Computed values

| Compound | Symmetry | Case | Theory | Remark | Result |
|---|---|---|---|---|---|
| CdMnBr<sub>4</sub> | R-3m, no. 166 | substitutional Au impurity at the Mn site, substituted fraction x = 1/4 | DD-RSH-CAM | doubtful: the moment doesn't fit the electron count, so bands are partly filled on this k-mesh | theoretical widest gap near the Fermi level 2.737 eV; theoretical gap between filled and empty levels 0.000 eV; net spin moment of the cell 15 μB; largest spin moment on one atom 4.683 μB |
| SrAg<sub>3</sub>Al<sub>2</sub> | P6/mmm, no. 191 | substitutional Mg impurity at the Ag site, substituted fraction x = 1/18 | r²SCAN | - | substitution energy 0.16 eV |
| GaAl<sub>2</sub>N<sub>2</sub>As | P1, no. 1 | neutral Al-site vacancy (next to 1 N), 24-atom supercell, elemental reference states | MS-PBEl | doubtful: it includes the strain energy of another functional's geometry | formation energy 1.74 eV |
| TiSi4TaC6 | P3m1 | P substituting for Si (site 1 of 4), 1 in 16 | MACE-MPA-0 (machine-learned potential) | - | substitution energy 0.69 eV |
| VPt<sub>4</sub>S<sub>3</sub>Se<sub>7</sub> | Cm, no. 8 | nanosheet, 2-layer slab | r²SCAN | doubtful | ionization potential 5.24 eV |
| PtAu | P4/nmm, no. 129 | neutral interstitial N atom, 36 atoms per supercell | SG4 | - | density of states within about 0.4 eV of the Fermi level 0.764 states/eV per atom |
| CsRhSe<sub>2</sub> | R3m, no. 160 | (11-20) slab, 7.8 Å slab | SCAN | doubtful: it includes the strain energy of another functional's geometry | surface energy 0.46 J/m² |
| TaW<sub>3</sub>S<sub>7</sub>Te | P3m1, no. 156 | substitutional I impurity at the S site (site 4 of 7), substituted fraction x = 1/28 | r2SCAN+rVV10 | - | density of states within about 0.4 eV of the Fermi level 0.272 states/eV per atom |